Computed values

Within DFT (r2SCAN), Cs2Rb3IrO6 (space group C2/m) is found to have an O 2p electron count per atom (filled states) of 5.0 and an oxygen 2p band centre (filled states only, Fermi level at zero) of -2.45 eV. Within DFT (r2SCAN), LaCoNi (space group Imma) is found to have a G-modulus of 32.2 GPa, a Young's modulus (Y) of 85.8 GPa, a Poisson coefficient of 0.33, a crystallographic density Dx of 7.28 g/cc, an inverse volume compressibility of 83.5 GPa and an AU of 0.17. Pt5Ag4 (space group I4/mmm) was studied in DFT (r2SCAN), where its spectral reflectance R(λ) at 450 nm equals 58 %, its spectral reflectance R(λ) at 550 nm equals 65 %, its spectral reflectance R(λ) at 633 nm equals 69 % and its spectral reflectance R(λ) at 650 nm equals 70 %. Within r2SCAN+rVV10, NaLiSnSe2 (space group C2/m) is found to have an in-plane electron mass of 0.21 m_e, an electron effective mass for density of states calculations of 0.27 m_e, a CB effective density of states at 300 K of 3.5e+18 per cm³, an energy offset of the second conduction band from the first of 0.60 eV, a valence-band hole effective mass of 1.9 m_e and an effective mass of holes within the layers of 2.1 m_e.